Computed values

An O atom (neighbours Ga at 1.91 Å (which has 4 O), Zn at 2.02 Å (4 O), In at 2.18 Å (4 O), In at 2.21 Å (5 O); 3.13 Å from the defect) at an O vacancy holding one H (charge 0; as H on metal; the missing O was bonded to 1 In, 1 Ga and 1 Zn; nearest metals In at 1.7 Å, Zn at 2.2 Å, Zn at 3.2 Å, In at 3.4 Å and Ga at 3.4 Å) in InGaZnO4 (amorphous, low density, 4.75 g/cm³) was studied in LAK on r2SCAN geometries (remark: not checked against measurements; a learned potential made the glass; this form is never the stable one in HSE06), where its ¹⁷O isotropic hyperfine coupling constant equals -65.3 MHz, its smallest-magnitude principal value of the ¹⁷O hyperfine tensor equals -54.5 MHz, its ¹⁷O hyperfine tensor eigenvalue of second-largest magnitude equals -54.9 MHz and its ¹⁷O hyperfine coupling Azz (largest-magnitude principal value) equals -86.6 MHz.